Simulation summary

Compound & Symmetry & System & Method & Remark & Result \\
\hline
wurtzite GaN & P63mc & Na on Ga's site, charge -2, C3v symmetry, local vibrational mode: the 3rd highest of 7, mostly of atoms other than the defect's Na, 2-fold degenerate & RPBE at r²SCAN's lattice & may lie within the host's longitudinal optical band & harmonic frequency ω 751 1/cm \\
(0001)-oriented β-Si3N4 with 6.0 NH2 and 6.0 NH surface species per nm² & - & band of the antisymmetric N-H stretch of NH2 bonded to Hf (the higher in wavenumber of 2 such; one mode per cell) at the reacting site before the step N-HfCl(NH2)2* + NH3 → N-Hf(NH2)3* + HCl (earlier: HfCl4 binds at N-H and loses Cl as HCl, then NH3 replaces the grafted group's Cl with NH2, releasing HCl (twice)), A_cell = 1.5 nm² & r²SCAN+rVV10 & such values missed their lab check in r2SCAN+rVV10 & harmonic frequency ω 3583 1/cm; Morse-corrected vibrational frequency 3423 1/cm; vibrational wavenumber in the harmonic approximation with hydrogen exchanged for deuterium 2639 1/cm \\
AlN(10-10), with one NH2 on each top Al and one H on each top N & - & band of the N-C stretch of CH3 bonded to N (mixed with the C-C stretch of CH3 bonded to C; the 3rd highest in wavenumber of 3 such; 2 modes per cell) at the reacting site after the step N-H* + Hf(NEtMe)4 → N-Hf(NEtMe)3* + HNEtMe, 0.9 nm² cell & rev-vdW-DF2 & the product may have lower forms & intensity-weighted mean harmonic frequency 972 1/cm \\
dimerized Si(100) slab (2×1 reconstruction, one terminal H per dimer atom) & - & band of the rock of CH2 bonded to C and N (mixed with the rock of CH3 bonded to C; 6 modes per cell) at the reacting site after the step Si-H* + Hf(NEt2)4 → Si-Hf(NEt2)3* + HNEt2, A_cell = 1.2 nm² & DFT-PBEsol & the product may have lower forms & intensity-weighted mean harmonic frequency 759 1/cm \\
α-cristobalite SiO2(101) surface with 4.9 single silanol groups per nm² & - & band of the antisymmetric Sn-O stretch of OH bonded to Sn (one mode per cell) at the reacting site before the step Sn-O-H* + HfCl4 → Sn-O-HfCl3* + HCl (earlier: SnCl4 binds at O-H and loses Cl as HCl, then H2O replaces the grafted group's Cl with OH, releasing HCl (three times)), A_cell = 1.6 nm² & r²SCAN+rVV10 & such values missed their lab check in r2SCAN+rVV10 & harmonic frequency ω 602 1/cm; vibrational wavenumber in the harmonic approximation with hydrogen exchanged for deuterium 586 1/cm \\
Ru(0001) (clean) & - & band of the symmetric Ru-O stretch of OH bonded to three Ru (one mode per cell) at the reacting site after the step H2O → OH* + H* (H2O dissociates at a bond to H), A_cell = 1.0 nm² & rev-vdW-DF2 & such values missed their lab check in r2SCAN+rVV10; the product may have lower forms & harmonic frequency ω 437 1/cm \\
2H-WSe2 & - & defect pair of Re on the W site and P on the Se site (Re_W–P_Se), 2H polytype, at the measured lattice, charge 0, Cs symmetry, local vibrational mode: the 2nd highest of 3 & RPBE & - & harmonic frequency ω 330 1/cm \\
(1-102)-oriented α-Al2O3 with a hydroxylated surface (4.1 terminal and 4.1 bridging OH sites/nm²) & - & loss peak (mostly the bend of OH bonded to three Al) in the infrared difference spectrum (after less before, reacting groups only, field normal to the surface, 20 cm-1 line width) of the step O-H* + SiMe3(NMe2) → O-SiMe3* + HNMe2, A_cell = 1.2 nm² & r²SCAN+rVV10 & such values missed their lab check in r2SCAN+rVV10; the product may have lower forms & harmonic frequency ω 1106 1/cm \\
rock-salt MgO & - & defect pair of interstitial H and Ti on the Mg site (H_i–Ti_Mg), charge 0, C3v symmetry, local vibrational mode: the 2nd highest of 2, 2-fold degenerate & RPBE at r²SCAN's lattice & - & harmonic frequency ω 1555 1/cm \\
OH-terminated amorphous InGaZnO4 (6.9 OH nm⁻²) & - & band of the symmetric Si-Cl stretch of Cl bonded to Si (the 2nd highest in wavenumber of 3 such; one mode per cell) at the reacting site before the step O-H* + O-Si(SiCl3)Cl2* → (O)2Si(SiCl3)Cl* + HCl (earlier: Si2Cl6 binds at O-H and loses Cl as HCl; SiCl3 = trichlorosilyl), A_cell = 1.2 nm² & r²SCAN+rVV10 & such values missed their lab check in r2SCAN+rVV10; one small patch, and a learned potential made the glass & harmonic frequency ω 454 1/cm; vibrational wavenumber in the harmonic approximation with hydrogen exchanged for deuterium 453 1/cm \\
Mo(110) (clean) & - & band of the C-C stretch of C bonded to two C and two Mo (mixed with the bend of CH bonded to two C and two Mo; C-C stretch of CH bonded to two C and Mo; one mode per cell) at the reacting site after the step C5H5* → C5H4* + H* (earlier: Cp is adsorbed alone), A_cell = 1.1 nm² & r²SCAN+rVV10 & such values missed their lab check in r2SCAN+rVV10; the product may have lower forms & harmonic frequency ω 1273 1/cm \\
hydroxylated monoclinic HfO2(-111), with 2.3 terminal OH and 2.3 bridging OH per nm² & - & band of the skeletal bend at Mo bonded to five F and two O (mixed with the skeletal bend at Hf bonded to F and six O; the lower in wavenumber of 2 such; one mode per cell) at the reacting site after the step O-H* + MoF6 → O-MoF5* + HF, 1.3 nm² cell & rev-vdW-DF2 & such values missed their lab check in r2SCAN+rVV10; other bonds also changed, which the equation doesn't show; the product may have lower forms; less sure, as it couples to atoms that were held & harmonic frequency ω 305 1/cm \\
bare Ir(111) & - & band of the C-H stretch of CH3 bonded to N (the lower in wavenumber of 2 such; 3 modes per cell) at the reacting site after the step Ti(NMe2)4 → Ti(NMe2)3* + NMe2*, 1.0 nm² cell & r²SCAN+rVV10 & such values missed their lab check in r2SCAN+rVV10; the product may have lower forms & intensity-weighted mean harmonic frequency 2889 1/cm; Morse-corrected vibrational frequency 2748 1/cm; vibrational wavenumber in the harmonic approximation with hydrogen exchanged for deuterium 2085 1/cm \\
4H-SiC & - & defect pair of a native C interstitial and vanadium on the Si site, 4H polytype, charge 0, Cs symmetry, local vibrational mode: the highest of 3, mainly a stretch of C-C & PBEsol at r²SCAN's lattice & - & harmonic frequency ω 1478 1/cm \\
hydroxylated hexagonal La2O3(0001), with 10.0 OH per nm² & - & band of the bend of OH bonded to Hf and two La (the 2nd highest in wavenumber of 3 such; one mode per cell) at the reacting site after the step O-H* + HfCl4 → O-HfCl3* + HCl, 1.2 nm² cell & r²SCAN+rVV10 & such values missed their lab check in r2SCAN+rVV10; one of several forms of this termination; the product may have lower forms & harmonic frequency ω 791 1/cm; vibrational wavenumber in the harmonic approximation with hydrogen exchanged for deuterium 581 1/cm \\
p(2×2) buckled-dimer reconstruction of clean Ge(100) & - & band of the umbrella of CH3 bonded to Si (3 modes per cell) at the reacting site after the step SiMe3(NMe2) → SiMe3* + NMe2*, A_cell = 1.3 nm² & r²SCAN+rVV10 & the product may have lower forms & intensity-weighted mean harmonic frequency 1250 1/cm; vibrational wavenumber in the harmonic approximation with hydrogen exchanged for deuterium 988 1/cm \\
Si0.5Ge0.5(100), dimers OH-terminated on Si and H-terminated on Ge, alternating sides along the row & - & band of the umbrella of CH3 bonded to Si (3 modes per cell) at the reacting site after the step O-H* + SiMe3(NMe2) → O-SiMe3* + HNMe2, A_cell = 1.2 nm² & r²SCAN+rVV10 & one random arrangement of the alloy; the product may have lower forms & intensity-weighted mean harmonic frequency 1260 1/cm; vibrational wavenumber in the harmonic approximation with hydrogen exchanged for deuterium 1002 1/cm \\
2H-MoS2 & - & C on the S site (C_S), 2H polytype, at the measured lattice, charge -1, C3v symmetry, local vibrational mode: the highest of 2, 2-fold degenerate & DFT-PBEsol & - & harmonic frequency ω 591 1/cm \\